Calculated properties

According to r2SCAN, ScRhW₃O₁₂ (space group R3̄) has a volume of 18.4 Å3/atom.